DFT results

[r2SCAN+rVV10] Sc₄PBr₆ (Pbam, orthorhombic): Vzz at the P nucleus = -0.58 ×10²¹ V/m², η of the EFG at P = 0.01
[r²SCAN] YAgZnAl (F-43m): bulk elastic modulus = 88 GPa
[r2SCAN+rVV10] La6Sb3AsS2 (C2/m): interband ε2 averaged over 800–2500 nm = 2.1
[r²SCAN] β-NaVO₃ (Pnma, orthorhombic): density of states effective mass for electrons = 10 mₑ, effective conduction band density of states (300 K) = 8.3e+20 per cm³, energy of the next conduction band above the lowest one = 0.00 eV, hole effective mass = 9.0 mₑ, hole DOS effective mass = 15 mₑ, NV (300 K) = 1.5e+21 per cm³
[r²SCAN] TaRuP (P6̄2m, hexagonal): magnetic moment = 0.09 Bohr magnetons per atom
[r2SCAN+U] K-jarosite (KFe₃(SO₄)₂(OH)₆): ⟨μ_spin(Fe)⟩ including induced moments = 5 μB
[r²SCAN] Sc₂TiInC (P4/mmm, tetragonal): magnetic moment = 0.00 Bohr magnetons per atom
[r²SCAN] IrPt₃ (R3̄m, rhombohedral): σ_abs/V for a small spherical nanoparticle in water at λ = 400–700 nm = 9.3 μm²/μm³, σ_abs/V for a small spherical nanoparticle in water at λ = 700–1350 nm = 1.6 μm²/μm³
[r²SCAN] Cu2Au2Zn3 (R-3m): position of the reflectivity dip = 460 nm, dip reflectivity R_dip = 50 %
[r²SCAN] FeNiAu2 (P4mm): Vzz at the Fe nucleus = 2.08 ×10²¹ V/m², η of the EFG at Fe = 0.00, Vzz at the Ni nucleus = -1.54 ×10²¹ V/m², η of the EFG at Ni = 0.00, magnitude of the Ni quadrupole coupling constant = 6.04 MHz, max. NQR freq. (Ni) = 3.02 MHz
[r2SCAN+rVV10] C₇H₈AgN₃O₄ (P1̄, triclinic): conduction-band effective mass at 18° from [11̄0] = 3.8 mₑ, conduction-band effective mass at 7° from [111] = 5.1 mₑ, conduction-band effective mass at 14° from [101̄] = 6.1 mₑ
[r²SCAN] Hf2PdP2 (P63/mmc): Bader volume averaged over Hf sites = 13.8 Å3, Bader volume averaged over Pd sites = 16.7 Å3, Bader volume averaged over P sites = 20.2 Å3